{"compound": "V_O near the a-SiO2/a-InGaZnO4 interface, model 2", "system": "3.0 Å into the amorphous SiO2 from interface 2, at a site bonded to 2 Si", "method": "TASK", "remark": "one site in one model; one charge is only metastable; the same calculation in HSE06 missed its lab check", "ε(+2/+1) − E_VBM, a-InGaZnO4 [eV]": 2.86}
{"compound": "oxygen vacancy near the a-Al2O3/a-InGaZnO4 interface", "system": "1.4 Å into the amorphous Al2O3 from interface 2", "method": "TASK", "remark": "one site in one model; one charge is only metastable; a nearby site is lower; a lower state of another sort isn't counted; a lower structure may be missing; the same calculation in HSE06 missed its lab check", "ε(+2/+1) − E_VBM, a-InGaZnO4 [eV]": 3.84, "ε(+2/0) − E_VBM, a-InGaZnO4 [eV]": 2.77}
{"compound": "V_O with 2 added H near the a-HfO2/a-InGaZnO4 interface", "system": "0.0 Å into the amorphous HfO2 from interface 1", "method": "HSE06 hybrid DFT", "remark": "one site in one model; one charge is only metastable; the glass itself may hold the carrier; the passivant doesn't stay bonded at the defect; includes a wider rearrangement of the stack; its depth differs with its charge; this method missed its lab check", "ε(+4/+2) − E_VBM, a-InGaZnO4 [eV]": 3.27}